Calculated properties

[DFT-r2SCAN] SnTl3Zr12 (No. 229): mass density = 8.49 g/cm^3, energy relative to competing phases = 17 meV atom⁻¹, energy of cohesion = 5.08 eV per atom, total DOS at the Fermi energy = 0.64 per eV per atom
[DFT-r2SCAN] Zn3ScGaO6 (R3m): mass density = 5.35 g/cm^3, energy relative to competing phases = 24 meV atom⁻¹, energy of cohesion = 4.81 eV per atom
[r2SCAN+rVV10] Cs12S3I5 (No. 2): mass density = 3.50 g/cm^3, energy relative to competing phases = 96 meV atom⁻¹, energy of cohesion = 2.66 eV per atom, total DOS at the Fermi energy = 0.16 per eV per atom
[DFT-r2SCAN] Al3Au4 (No. 139): mass density = 12.54 g/cm^3, energy relative to competing phases = 21 meV atom⁻¹, energy of cohesion = 3.83 eV per atom, total DOS at the Fermi energy = 0.14 per eV per atom
[r2SCAN+rVV10] Zn2HgSe3 (No. 9): mass density = 6.45 g/cm^3, energy relative to competing phases = 15 meV atom⁻¹, energy of cohesion = 2.66 eV per atom
[DFT-r2SCAN] ZrHf5N3 (No. 12): mass density = 12.22 g/cm^3, energy relative to competing phases = 12 meV atom⁻¹, energy of cohesion = 7.12 eV per atom, total DOS at the Fermi energy = 0.41 per eV per atom
[DFT-r2SCAN] Pt2UCaGe2 (No. 44): mass density = 11.28 g/cm^3, energy relative to competing phases = -14 meV atom⁻¹, energy of cohesion = 5.38 eV per atom, total DOS at the Fermi energy = 0.16 per eV per atom
[DFT-PBEsol] half-Heusler SnCuMg: mass density = 5.89 g/cm^3, energy relative to competing phases = -38 meV atom⁻¹, total DOS at the Fermi energy = 0.33 per eV per atom
[DFT-r2SCAN] Zn2MgSe3 (No. 9): mass density = 4.54 g/cm^3, energy relative to competing phases = 13 meV atom⁻¹, energy of cohesion = 3.09 eV per atom
[r2SCAN+rVV10] C15 Rh2Sr: mass density = 8.68 g/cm^3, energy relative to competing phases = -70 meV atom⁻¹, energy of cohesion = 4.77 eV per atom, total DOS at the Fermi energy = 0.77 per eV per atom; vs measured: density = 8.605 g/cm³ (Cu2Mg type (C15))
[r2SCAN+rVV10] MgSnP2 (I-42d): mass density = 3.44 g/cm^3, energy relative to competing phases = -3 meV atom⁻¹, energy of cohesion = 3.50 eV per atom
[DFT-r2SCAN] lithium zirconium nitride (No. 164): mass density = 4.37 g/cm^3, energy relative to competing phases = -114 meV atom⁻¹, energy of cohesion = 5.00 eV per atom
[r2SCAN+U] Cr2PbTeO8 (No. 65): mass density = 6.97 g/cm^3, energy relative to competing phases = 93 meV atom⁻¹
[DFT-r2SCAN] Co5Mn2SiB2 (No. 127): mass density = 7.66 g/cm^3, energy relative to competing phases = 15 meV atom⁻¹, energy of cohesion = 5.04 eV per atom, total DOS at the Fermi energy = 0.41 per eV per atom
[DFT-r2SCAN] Sc3C (R-3m): mass density = 3.05 g/cm^3, energy relative to competing phases = 78 meV atom⁻¹, energy of cohesion = 5.28 eV per atom, total DOS at the Fermi energy = 0.72 per eV per atom
[r2SCAN+U] Co10Sr12O27 (No. 1): mass density = 5.28 g/cm^3, energy relative to competing phases = 12 meV atom⁻¹
[r2SCAN+rVV10] RhMgP (No. 62): mass density = 5.98 g/cm^3, energy relative to competing phases = 28 meV atom⁻¹, energy of cohesion = 4.52 eV per atom, total DOS at the Fermi energy = 0.37 per eV per atom
[DFT-r2SCAN] Sn2ZnBeSb4 (No. 82): mass density = 5.56 g/cm^3, energy relative to competing phases = 4 meV atom⁻¹, energy of cohesion = 2.82 eV per atom
[DFT-r2SCAN] MnHfAs (No. 62): mass density = 10.71 g/cm^3, energy relative to competing phases = 5 meV atom⁻¹, energy of cohesion = 4.92 eV per atom, total DOS at the Fermi energy = 0.56 per eV per atom
[DFT-r2SCAN] ZrMg2O4 (No. 12): mass density = 3.76 g/cm^3, energy relative to competing phases = 98 meV atom⁻¹, energy of cohesion = 6.13 eV per atom
[r2SCAN+U+rVV10] W4Gd2O15 (No. 14): mass density = 6.40 g/cm^3, energy relative to competing phases = 56 meV atom⁻¹
[r2SCAN+rVV10] Tm2C2Te (No. 15): mass density = 8.63 g/cm^3, energy relative to competing phases = -6 meV atom⁻¹, total DOS at the Fermi energy = 0.20 per eV per atom
[DFT-r2SCAN] ScRe2 (P63/mmc): mass density = 13.50 g/cm^3, energy relative to competing phases = -176 meV atom⁻¹, energy of cohesion = 6.65 eV per atom, total DOS at the Fermi energy = 0.65 per eV per atom
[DFT-r2SCAN] IrCu3 (R-3m): mass density = 12.80 g/cm^3, energy relative to competing phases = 53 meV atom⁻¹, energy of cohesion = 4.65 eV per atom, total DOS at the Fermi energy = 0.51 per eV per atom
[DFT-r2SCAN] CrHfB4 (No. 191): mass density = 8.53 g/cm^3, energy relative to competing phases = 35 meV atom⁻¹, energy of cohesion = 6.44 eV per atom, total DOS at the Fermi energy = 0.20 per eV per atom
[r2SCAN+U] Cu3VO4 (I-42m): mass density = 5.40 g/cm^3, energy relative to competing phases = 6 meV atom⁻¹
[DFT (LDA)] titanium(III) oxyfluoride (No. 123): mass density = 4.48 g/cm^3, energy relative to competing phases = -28 meV atom⁻¹, total DOS at the Fermi energy = 0.39 per eV per atom; vs measured: TiOF (rutile, P42/mnm): density = 4.22 g/cm³ (X-ray density, X-ray cell)
[r2SCAN+rVV10] HgAgLiI4 (No. 82): mass density = 5.44 g/cm^3, energy relative to competing phases = 9 meV atom⁻¹, energy of cohesion = 2.22 eV per atom
[r2SCAN+rVV10] BiHg3Cs (No. 107): mass density = 9.54 g/cm^3, energy relative to competing phases = 28 meV atom⁻¹, energy of cohesion = 1.34 eV per atom, total DOS at the Fermi energy = 0.57 per eV per atom
[r2SCAN+rVV10] Al2SiTe (No. 33): mass density = 3.32 g/cm^3, energy relative to competing phases = 49 meV atom⁻¹, energy of cohesion = 3.87 eV per atom
[r2SCAN+rVV10] RbPt2Te3 (R-3m): mass density = 7.75 g/cm^3, energy relative to competing phases = -23 meV atom⁻¹, energy of cohesion = 4.08 eV per atom
[DFT-r2SCAN] trirutile-type Li2MoF6 (P42/mnm): mass density = 3.74 g/cm^3, energy relative to competing phases = -33 meV atom⁻¹, energy of cohesion = 4.51 eV per atom